Computed values

| crystal | symmetry | case | functional | remark | result |
|---|---|---|---|---|---|
| tetragonal Nb3Si2 | P4/mbm, no. 127 | Sr_{Nb} center (6-fold site), 1 out of 18 | r²SCAN | - | unit-cell edge length a 6.777 Å; length of lattice vector c 3.559 Å; average distance from the impurity site to the 6 nearest atoms 2.791 Å; atomic volume change ΔΩ/Ω_0 2.882 % |
| Mg3HfNi4 | P4/mmm | (110) surface, 4.3 Å film | HISS | - | electronic density of states near the Fermi level (within about 0.2 eV) 0.334 states/eV per atom |
| M-YTaO4 | C2/c, no. 15 | Br_{O} center (3-fold site), 1 out of 16 | GGA-PBEsol | doubtful: differences from other cells or methods may come from unequal k-meshes, smearings or other settings | maximum atom-resolved spin moment 0.215 Bohr magnetons |
| monoclinic CdSnZn2Te4(100) surface | C2/m, no. 12 | 13.7 Å thick | GGA-PBEsol | - | electronic density of states near the Fermi level (within about 0.2 eV) 0.164 states/eV per atom |
| orthorhombic PtGe2(110) surface | Pnnm, no. 58 | 16.9 Å thick | BEEF-vdW | - | electronic density of states near the Fermi level (within about 0.4 eV) 0.348 states/eV per atom |
| orthorhombic AgBiSF2(100) surface | Cmcm, no. 63 | 5.7 Å thick | HSE | - | E_vac − E_CBM 3.6 eV |
| orthorhombic Nb6Mo5Ru(001) surface | Immm, no. 71 | 13.5 Å thick | r2SCAN+D3(BJ)-ATM | - | electronic density of states near the Fermi level (within about 0.2 eV) 0.690 states/eV per atom |
| Lu2ZnO4 | C2/m | neutral Lu interstitial, 28-atom cell, from the pure elements | HSE | - | E_form -0.5 eV |
| Ba2MgB2O6 | R-3m | Zn substituting for B, 1 in 8 | HSE | - | calculated largest gap near E_F 5.581 eV; calculated energy of the lowest unoccupied state relative to the highest occupied state 0.000 eV; net spin magnetic moment per cell 1 Bohr magnetons; maximum atom-resolved spin moment 0.217 Bohr magnetons |
| In3SeF7 | P3m1 | sheet, 1 layer | HISS | doubtful | VBM depth below vacuum 8.8 eV |
| Mg2CdY3Au2Ag | Amm2 | - | GGA-PBEsol | - | bulk modulus K 78 GPa |
| Li2PdBr6 | P-31m | neutral Br-on-Li antisite, 27-atom cell, from the pure elements | HSE06+D3(BJ) | doubtful: it includes the strain energy of another functional's geometry | E_form 6.4 eV |
| tetragonal Hf2ZrAuN | P4/mmm, no. 123 | - | r²SCAN | - | cell volume per atom 17 A^3/atom |
| monoclinic MgAlGaO4 | Cm, no. 8 | - | DD-RSH-CAM | - | calculated band-gap energy 7.2 eV |
| tetragonal Ti3Ag | P4/nmm, no. 129 | Li_{Ag} center, 1 out of 8 | HSE | - | ΔE_sub 0.0 eV |
| FeOBr | P2/c | neutral Br vacancy, 24-atom cell | SOGGA | - | calculated largest gap near E_F 0.322 eV; calculated energy of the lowest unoccupied state relative to the highest occupied state 0.000 eV |
| orthorhombic La4RuIr | Cmmm, no. 65 | - | MACE-MPA-0 (machine-learned potential) | - | cell volume per atom 33 A^3/atom |
| orthorhombic Pt2GeBi(010) surface | Pbcm, no. 57 | 7.3 Å thick | GGA-PBEsol | - | work function φ 4.4 eV |
| rhombohedral Ba8Pt3S | R-3m, no. 166 | - | GGA-PBEsol | - | formation energy per atom -0.8 eV/atom |
| Sn3S4Se2 | P3m1 | Sb substituting for Se (site 1 of 2), 1 in 14 | HLE16 | - | net spin magnetic moment per cell 1.007 Bohr magnetons; maximum atom-resolved spin moment 0.287 Bohr magnetons |
| monoclinic Mn2FeGaC | P2/m, no. 10 | B_{C} center, 1 out of 6 | HSE | - | electronic density of states near the Fermi level (within about 0.4 eV) 0.252 states/eV per atom; spin polarisation of the electronic states near the Fermi level -18.28 %; net spin magnetic moment per cell 54.83 Bohr magnetons; maximum atom-resolved spin moment 3.438 Bohr magnetons |
| TiAl3-type VPd3(100) surface | - | 5.7 Å thick | MEAM (force field) | not the ground state | surface energy 2.2 J m-2 |
| cubic Ta4Pt4AlIn3 | P-43m, no. 215 | - | LDA | doubtful: it includes the strain energy of another functional's geometry | ΔE_mix vs. F-43m TaPtAl and F-43m TaPtIn -0.033 meV/atom |
| orthorhombic NbMoPt2Al4 | Pmm2, no. 25 | Nb_{Mo}[0] center, 32 atoms per supercell | r²SCAN | doubtful: a reported test of magnetic order or of stability may not show what is said of it | electronic density of states near the Fermi level (within about 0.4 eV) 0.531 states/eV per atom |
| rhombohedral In3GaTe4(11-20) surface | R-3m, no. 166 | 4.3 Å thick | HSE | - | VBM depth below vacuum 5.6 eV |
| cubic Ti6Al2C | Fm-3m, no. 225 | - | LDA | - | electronic density of states near the Fermi level (within about 0.2 eV) 1.423 states/eV per atom; spin polarisation of the electronic states near the Fermi level -15.62 %; maximum atom-resolved spin moment 0.232 Bohr magnetons |
| monoclinic Sc2MnCo2Al | C2/m, no. 12 | - | AM05 | doubtful: it includes the strain energy of another functional's geometry | ΔE_mix vs. R-3m Sc2Mn3Al and R-3m Sc2Co3Al 5.005 meV/atom |
| orthorhombic In4Se3S | Imm2, no. 44 | In_{Se}[0] center (site 1 of 3), 32 atoms per supercell | optB88-vdW | - | calculated largest gap near E_F 0.226 eV; calculated energy of the lowest unoccupied state relative to the highest occupied state 0.000 eV |
| Al3GaBi4S8 | P-1 | - | GGA-PBEsol | doubtful | electronic density of states near the Fermi level (within about 0.4 eV) 0.116 states/eV per atom |
| tetragonal La3ScCo4Ge2Si2 | I4mm, no. 107 | - | MACE-MPA-0 (machine-learned potential) | doubtful: it relaxed to a cell whose proportions differ from the given one's by over 8% | cell volume per atom 19 A^3/atom |
| Sc2CrH6 | Fm-3m | neutral Li interstitial, 36-atom cell | HSE | - | calculated largest gap near E_F 1.302 eV; calculated energy of the lowest unoccupied state relative to the highest occupied state 0.000 eV |
| tetragonal Sr2MnO3F(100) surface | P4/nmm, no. 129 | 9.5 Å thick | r²SCAN | not the ground state | surface energy 0.9 J m-2 |